First-principles data

formula; system; method; remark; quadrupole interaction constant C_Q of the ⁷¹Ga nucleus [MHz]
a-In–Ga–Zn–O with cation ratio In:Ga:Zn = 10:1:1; "Ga atom (bonded to 5 O; 2.48 Å from the defect) at interstitial H (charge -1; as a hydroxyl; nearest metals Ga at 2.5 Å, In at 2.7 Å, In at 2.9 Å, In at 2.9 Å and In at 2.9 Å)"; HSE06 on r2SCAN geometries; "such values missed their lab check; a learned potential made the glass; metals trap two of the electrons, and in HSE06 such forms are almost never as stable as charge +1; the sign means little, as η is near 1"; -14.2